First-principles data

* rhenium germanide Re3Ge7 [Cmcm], r2SCAN structure, axes a < b < c: r2SCAN product ρλ of resistivity and mean free path (constant mean free path, along a) 38.0 ×10⁻¹⁶ Ω m², product ρλ of resistivity and mean free path (constant mean free path, along b) 137 ×10⁻¹⁶ Ω m², product ρλ of resistivity and mean free path (constant mean free path, along c) 154 ×10⁻¹⁶ Ω m², product ρλ of resistivity and mean free path (constant mean free path, from the conductivity's mean over directions) 74.7 ×10⁻¹⁶ Ω m²
* reconstructed fluorinated β-Ga2O3(010) with terminal and bridging F after adsorption of 0.7 HF/nm², 1.37 nm² cell: RPBE//r2SCAN+rVV10 (remark: a rebuilt layer, which a real surface needn't reach) shift of the vacuum level from the unmodified surface (against the potential deep in the slab) -0.06 eV
* wz-Al0.83Sc0.17N with a cation-site In concentration of 8.33%, stress-free, one quasi-random Al36Sc8In4N48 cell: LDA longitudinal sound speed along c at open circuit 8.99 km/s
* gaseous trimethylantimony (SbMe3), Sb atom (bonded to 3 C), isolated molecule: PBEsol ΔSCF on r2SCAN+rVV10 geometries (remark: its lab check passed, but lacked some of these elements; its calibration, in a metal, may not carry over) core-level Sb 3d5/2 binding energy (from the vacuum level, calibrated to one measured line) 534.43 eV
* gaseous Co(N(CH3)2)(CO)3: ωB97M-V//ωB97X-D3(BJ) (remark: a ground state's spin is unsure) ground-state spin multiplicity 3
* an isolated pair of neutral H and Mg atoms, lowest electronic state found, relative to the separate atoms: scalar-relativistic CCSD(T) (remark: not checked against measurements) interaction energy (0.05 Å apart) 2541.2 eV, interaction energy (0.07 Å apart) 1641.2 eV, interaction energy (0.1 Å apart) 997.6 eV, interaction energy (0.125 Å apart) 710.8 eV, interaction energy (0.15 Å apart) 527.0 eV, interaction energy (0.2 Å apart) 312.7 eV
* Ruddlesden-Popper Ca3Hf2O7, stress-free, space group Cmc21, the ideal Ruddlesden-Popper cell's axes a ≤ b, single domain at 0 K and fixed strain: PBEsol (remark: not checked against measurements) static permittivity along a 23.0, static permittivity along b 23.0, static permittivity along c 19.7
* t-ZrO2:Al (P42/nmc) with 12.5% Al on the cation sublattice and 3.12% charge-compensating V_O on the O sublattice, stress-free, one quasi-random Zr28Al4O62 cell: r2SCAN+rVV10 (remark: the tetragonal cell is distorted, and is tetragonal only on average) density 5.740 g/cm³, effective polar phonon frequency 286 cm-1
* pair of neutral Zr and Te atoms in vacuum, lowest electronic state found, head-on collision, by centre-of-mass energy: scalar-relativistic r2SCAN (remark: not checked against measurements) distance of closest approach (at 300 eV) 0.957 Å, distance of closest approach (at 1000 eV) 0.704 Å, distance of closest approach (at 3000 eV) 0.4995 Å
* silanol-terminated SiO2 (α-cristobalite, (101) face) with 4.9 single ≡Si–OH sites per nm², O atom (in H3O3Si; bonded to 2 O) of the adsorbed product of the step O-SiH3* + O3 → O-SiH2(OOOH)* (earlier: SiH3(NiPr2) binds at O-H and loses NiPr2 as HNiPr2), coverage 0.61 per nm²: PBEsol ΔSCF on r2SCAN+rVV10 geometries (remark: its lab check passed, but had no case like this; the product may have lower forms; less sure, as electrons probably drifted into a level that the hole pulls down) core-level O 1s binding energy (from the vacuum level of the adsorbate-free surface, calibrated to one measured line) 541.06 eV, core-level O 1s binding-energy shift (relative to the substrate's own line) 3.12 eV
* one Al atom adsorbed on 2% biaxially tensile-strained free-standing pristine monolayer 1H-MoS2, where it lands: r2SCAN+rVV10 Bader charge of Al 1.02 e, shortest Al-S distance 2.57 Å, shortest Al-Mo distance 3.25 Å
* reaction Ti(CH3)Cl3* + Si* → Ti(CH3)Cl2* + SiCl* on Si-terminated C49-TiSi2(021) (axes a < c < b): harmonic transition-state theory on rev-vdW-DF2 (remark: this method missed its lab check on barriers; the surface itself rearranges) log10 of the backward rate constant in s⁻¹ (300 °C, per site at unit coverages) -0.4
* diamond(111), with one H on each top C atom, cell's unreacted C-H bonds (11, held in place) around the step C-H* + MoO2Cl2 → C-MoO2Cl* + HCl, 0.9 nm² cell: PBEsol Born charges (remark: not checked against measurements; rough, from few k-points) summed infrared intensity of their stretches (before the step, field normal to the surface) 141 km/mol
* Pca2_1 Hf0.5Zr0.5O2 (100) slab in vacuum (4 cation layers), polar axis c, Hf and Zr in alternate planes, in-plane lattice relaxed, with areas as cut, bare, faces named by its polarization as cut: r2SCAN on r2SCAN+rVV10 geometries (remark: not checked against measurements; the film left that phase as it relaxed, and what it became depends on the search) excess energy per surface area (mean of both faces, relative to the crystal) 1.079 J/m², energy relative to the bulk monoclinic (P21/c) phase 483.9 meV per cation, vacuum level at the polarization's positive face minus that at its negative face 0.01 eV
* amorphous indium-zinc oxide (1:3 In:Zn), H atom (neighbours In at 1.73 Å (which has 5 O), Zn at 1.73 Å (3 O); nearest O at 2.23 and 2.53 Å) at an O vacancy holding one H (charge -1; as H on metal; the missing O was bonded to 3 In and 1 Zn; nearest metals In at 1.7 Å, Zn at 2.0 Å, Zn at 2.2 Å, Zn at 2.7 Å and Zn at 3.0 Å): HSE06 on r2SCAN geometries (remark: such values missed their lab check, which had only other elements; a learned potential made the glass; it may ionize in a larger cell; metals trap two of the electrons, and in HSE06 such forms are almost never as stable as charge +1) quadrupole coupling C_Q of ²H 0.084 MHz, field-gradient asymmetry η 0.20
* rutile modification of TiO2, (001) film strained 25% of the way to the lattice of RuO2, space group P42/mnm, the ideal rutile cell's axes a ≤ b: LDA (remark: the same calculation in PBEsol on the r2SCAN+rVV10 structure missed its lab check) optical permittivity along a 7.51, optical permittivity along b 7.51, optical permittivity along c 8.82
* electron-attachment-induced fragmentation of vapor-phase SbO2F into SbO2⁻ and neutral F: CCSD(T)//ωB97X-D3(BJ) (remark: not checked against measurements) thermochemical threshold energy at 0 K 0.27 eV
* amorphous HfO2 with 6.7 OH per nm², reaction HfI4 → HfI4* (between the inhibitors) at a full inhibitor layer of (dimethylamino)trimethylsilane (bound by SiMe3(NMe2) + H* → SiC3H9* + C2H7N; 2.5 per nm²), less one molecule per cell,, 1.19 nm² cell, gas at 10 Pa: transition-state theory on ωB97M-V//r2SCAN+rVV10 (remark: not checked against measurements; a higher saddle may lie on the way; a lower path may exist; from a constrained structure, not a true saddle; one patch of a glass that a learned potential made; the top may be a constrained point on the way into the layer; with estimated vibrations) log10 of the rate constant of the reaction from the adsorbed state in s⁻¹ (250 °C) 1.8
* the reaction CH2C* → CH2* + C* on Si-terminated Mo3Si(110): rev-vdW-DF2 (remark: not checked against measurements) reaction energy (each species adsorbed separately) 1.14 eV
* an isolated pair of neutral Na and Cd atoms, lowest electronic state found: scalar-relativistic r2SCAN highest occupied orbital energy (1.1 Å apart) -3.51 eV, highest occupied orbital energy (1.2 Å apart) -3.17 eV, highest occupied orbital energy (1.3 Å apart) -2.95 eV, highest occupied orbital energy (1.4 Å apart) -2.81 eV, highest occupied orbital energy (1.5 Å apart) -2.69 eV, highest occupied orbital energy (1.6 Å apart) -2.90 eV
* gas-phase dissociation GaMe2(SiMe3)⁺ → GaMe2⁺ + SiMe3: ωB97M-V//ωB97X-D3(BJ) (remark: not checked against measurements) dissociation energy at 0 K 1.40 eV
* 4H-SiC, Bi–vacancy pair moving on the Si sublattice, path: the lowest for long-range travel within one plane, charge +1: r2SCAN (remark: a rival form or path lies close; the supercell may bias an open shell's anisotropy; not checked against measurements) slope of the migration barrier with tensile biaxial strain in the (001) plane -337 meV/%, slope of the migration barrier with tensile strain under uniaxial stress along [100] (minimum over orientations) -203 meV/%, slope of the migration barrier with tensile strain under uniaxial stress along [100] (maximum over orientations) -30 meV/%
* amorphous InGaZnO4 (cooled at 270 K/ps), In atom (with a share of the trapped electrons; neighbours O at 2.11, 2.19, 2.23 and 2.33 Å; nearest metal Ga at 2.85 Å; 2.25 Å from the defect) at an O vacancy (charge 0; the missing O was bonded to 2 In, 1 Ga and 1 Zn; nearest metals Ga at 1.5 Å, Zn at 2.2 Å, In at 2.3 Å, In at 2.8 Å and Ga at 3.3 Å): LAK ΔSCF on r2SCAN geometries (remark: not checked against measurements; a learned potential made the glass) core-level In 3d binding-energy shift (relative to its element's mean in the defect-free film) -0.25 eV
* a free-standing (110) film of 8 cation layers cut from tetragonal (P42/nmc) ZrO2, indexed on a 3.6 × 3.6 × 5.2 Å cell, with 2 × (O replaced by 2 F) on each face per 26 Å² cell: HSE06 on r2SCAN+rVV10 geometries (remark: this method missed its lab check; it may have no barrier to the lower form; only metastable; the k-mesh can miss a band edge) ionisation energy (from the bulk band edge, mean of both faces) 8.97 eV